Simulation summary

amorphous Ga-Zn oxide (Ga:Zn = 1:2), Zn atom (bonded to 4 O; 2.51 Å from the defect) at interstitial H (charge +1; as a hydroxyl; nearest metals Ga at 2.4 Å, Zn at 2.5 Å, Zn at 2.6 Å, Ga at 2.8 Å and Zn at 3.1 Å) / LAK on r2SCAN geometries (remark: such values missed their lab check; a learned potential made the glass) / quadrupole coupling C_Q of ⁶⁷Zn -18.9 MHz
vapor-phase elimination of atomic H from CF<sub>3</sub>CHFCHF<sub>2</sub> to give CHF<sub>2</sub>CFCF<sub>3</sub>, parent molecule: 1,1,1,2,3,3-hexafluoropropane / ωB97M-V//ωB97X-D3(BJ) (remark: not checked against measurements) / bond dissociation energy at 0 K 4.29 eV
NiSi2 (Fm-3m), free-standing 1.79 nm thick (100) film, 13 atomic layers, both faces Si-terminated, 300 K, current along [011], by projection on atomic spheres / r2SCAN meta-GGA / share of the ballistic conductance (layer 7 from the top, Si) 3.6 %
reaction H2* → 2 H* on Si-terminated tetragonal MoSi2(112) precovered with 3.2 CH per nm², periodic surface cell of 1.24 square nanometres / rev-vdW-DF2 (remark: not checked against measurements) / reaction energy (each species adsorbed separately) -1.29 eV
Si-substituted anatase TiO<sub>2</sub> (1 Si on Ti sites per 8 formula units), (001)-oriented film under +2% biaxial strain, space group P-42m / HSE06 on r2SCAN+rVV10 geometries (remark: not checked against measurements) / computed band gap 3.24 eV
ZnInGaO₄ (R3m), Er dopant on an In site, ordered model, neutral, 1e20 defects/cm³, averaged over directions / HSE06 (partly with r2SCAN force constants) + T-matrix and Boltzmann transport (remark: the same calculation in r2SCAN missed its lab check; the real, disordered material conducts heat much less well) / lattice thermal conductivity at 300 K (with only the defect's mass change) 24.1 W/(m K) / lattice thermal conductivity at 300 K (with only the defect's force-constant change) 24.6 W/(m K)
gas-phase reaction Mo(cyclo[CH2CHCHCHCHCHCH])(CO)2 + cyclo[NHSiH2NHSiH2] → MoH(cyclo[CH2CHCHCHCHCHCH])(cyclo[NSiH2NHSiH2])(CO)2, second reactant: a molecular model of a silazane ring of two Si; surface modeled: silicon nitride / ωB97X-D3(BJ) (remark: a structure keeps a stray imaginary mode) / reaction entropy at 298 K and 1 bar -169.2 J/(mol K) / zero-point contribution to the reaction enthalpy -2.9 kJ/mol
amorphous In-Ga-Zn oxide (In:Ga:Zn = 1:3:2), Ga atom (neighbours O at 1.83, 1.83 and 1.88 Å; H at 1.56 Å; nearest metal Zn at 2.88 Å; 1.56 Å from the defect) at an O vacancy holding one H (charge 0; as H on metal; the missing O was bonded to 2 Ga and 1 Zn; nearest metals Ga at 1.7 Å, Zn at 1.9 Å, Ga at 1.9 Å, Ga at 2.9 Å and Zn at 3.5 Å) / r2SCAN meta-GGA (remark: not checked against measurements; a learned potential made the glass; this method's Ga and In couplings were 30 to 70% too small in two measured radicals; the isotropic part lacks core polarization; this form is never the stable one in HSE06) / isotropic ⁶⁹Ga hyperfine coupling 497 MHz / principal ⁶⁹Ga hyperfine value (smallest in size) 477 MHz / principal ⁶⁹Ga hyperfine value (middle in size) 479 MHz / principal ⁶⁹Ga hyperfine value (largest in size) 536 MHz
gaseous MoOFCl, name: chlorofluorooxomolybdenum / binary-encounter-Bethe (BEB) theory on Hartree-Fock orbitals with an ωB97M-V threshold (remark: not checked against measurements; Hartree-Fock's electronic state may differ from DFT's) / peak total electron-impact ionization cross section 8.86 Å² / electron energy at the peak of the ionization cross section 90 eV
BuNH2 adsorbed on bare TiN(100), coverage 0.86 per nm², intact / r2SCAN+rVV10 / deformation energy of the surface 0.08 eV / deformation energy of the adsorbate 0.05 eV / interaction energy of the deformed adsorbate and surface -1.47 eV / nonlocal dispersion term of the adsorption energy -0.47 eV
polar orthorhombic Hf<sub>0.5</sub>Zr<sub>0.5</sub>O<sub>2</sub> (space group Pca2₁), (111) film, -2% biaxial strain, Hf<sub>16</sub>Zr<sub>16</sub>O<sub>64</sub> SQS cell, homogeneous polarization switching via the tetragonal phase / DFT-LDA (remark: not checked against measurements) / switching barrier 51.3 meV per formula unit / spontaneous polarization (half the charge switched along c) 60.6 μC/cm²
complex of GeCl<sub>3</sub>CH<sub>2</sub>CH<sub>3</sub> with Zn(C<sub>2</sub>H<sub>5</sub>)Cl formed when GeCl<sub>4</sub> and Zn(C<sub>2</sub>H<sub>5</sub>)<sub>2</sub> exchange ligands in the gas phase, singlet state / PBE0-D3(BJ)//ωB97X-D3(BJ) (remark: not checked against measurements) / enthalpy at 298 K relative to the separated reactants -153.4 kJ/mol
OH⁻ + SnCl<sub>3</sub> fragmentation channel in DEA to gaseous SnCl<sub>3</sub>(OH) / B2GP-PLYP-D3(BJ)//ωB97X-D3(BJ) (remark: not checked against measurements) / thermochemical threshold energy at 0 K 1.83 eV
3-layer stack of WSi2N4 in AbBcBbA CaAbAaC AcCbCcA stacking, site order: bottom to top, uppercase = anion / HSE06-D3(BJ) on r2SCAN+rVV10 geometries (remark: not checked against measurements) / electrostatic potential step (vacuum above minus below) -129.5 mV / out-of-plane 2D polarization (positive upward) -1.147 pC/m
the fcc Rh(111) / 12.4 C atoms per nm² / fcc Rh(111) junction, listed from the bottom up, close-packed rows parallel, the two leads twinned / r2SCAN + Landauer transport (remark: this method missed its lab check on sharp joins of pure metals; an idealized interface; it has moments that may be an artifact; a lower structure may exist) / specific resistance 0.615 fΩ m² / mean electron reflection probability 57.2 % / Landauer conductance per area 0.9296 ×10¹⁵ S/m²
wurtzite GaN carrying Mg on the cation sublattice at 8.33% site occupancy and O on the anion sublattice at 8.33% site occupancy, zero stress, one Ga<sub>44</sub>Mg<sub>4</sub>N<sub>44</sub>O<sub>4</sub> SQS supercell, coherent switching path through the planar layered-hexagonal structure / DFT-LDA (remark: the same calculation in r2SCAN+rVV10 missed its lab check; real films switch at far lower fields) / intrinsic coercive field from the path's steepest slope (forward) 38.7 MV/cm / intrinsic coercive field from the path's steepest slope (backward) 38.7 MV/cm